compound; system; theory; remark; result
gas-phase abstraction Rh(EtCp)(chd) + CH3 → Rh(cyclo[C(CH2CH2)CHCHCHCH])(chd) + CH4; chd: 1,3-cyclohexadiene; r²SCAN-D4//ωB97X-D3(BJ); the same calculation in ωB97M-V missed its lab check on transition metals' reaction enthalpies; reaction enthalpy at 298 K -20.1 kJ/mol
capacitor at V = 0 (film: wurtzite Al₀.₆₇Sc₀.₃₃N (0001), both electrodes: TiN (111) with Ti termination); 8 cation planes thick, ordered alloy with zigzag chains of the rarer cation, rock-salt TiN strained to fit the film, single domain, with In in place of all the outermost cations at its top interface, polarized toward the top interface; r²SCAN+rVV10; "not checked against measurements; the electrode is strained by up to 5.6%; an interface reacted"; out-of-plane electric field in the film (negative if it opposes the polarization) 3.8 MV/cm
H-decorated V_N near the interface between Si₃N₄ and the polar GaN surfaces; 3.9 Å into the GaN from interface 1, the Ga face, (0001), of GaN against Si3N4; TASK; "one site in one model; a metastable level in HSE06; the passivant doesn't stay bonded at the defect; the same calculation in HSE06 missed its lab check"; transition level above valence band of GaN (+2/+1) 1.97 eV
rearranged form of amorphous HfO2 with F, then modified (added HF: 0.8 per nm²); recoil ejection of OH from the surface, kick along the outward normal to the group OH as a whole, which has 2 O-Hf bonds to the surface and whose O lies 2.52 Å below the highest atom, 1.19 nm² cell at 0 K; RPBE on r²SCAN geometries; "not checked against measurements; a learned potential made the glass"; frozen-atom removal energy (to take neutral OH far away with every atom frozen) 5.92 eV